DFT results

ClF3H2Na2 [#6], +4.5% biaxial strain in the (001) plane, other dimensions held; PBEsol (remark: without LO-TO splitting); highest-frequency Γ mode without LO–TO splitting: 2164 cm^-1
CuInBi intermetallic [#186]; HISS; theoretical bandgap energy: 0.00 eV
LaPd2Al intermetallic [#166]; PBEsol; formation energy from the elements: -0.85 eV per atom
Li5TlO4 (lithium thallium oxide) [#10]; PBEsol; lowest optical phonon frequency at Γ (imaginary shown as negative): 96.78 cm^-1; orientationally averaged electronic relative permittivity ε_r,∞: 4.082; static refractive index n(0) averaged over directions: 2.020